DFT results

HCHO/Ru(0001) by rev-vdW-DF2 => minimum bond length from adsorbed-species carbon to surface ruthenium 2.13 angstrom, minimum bond length from adsorbed-species oxygen to surface ruthenium 2.13 angstrom, adsorbate C–H bond length 1.10 angstrom, adsorbate C–O bond length 1.41 angstrom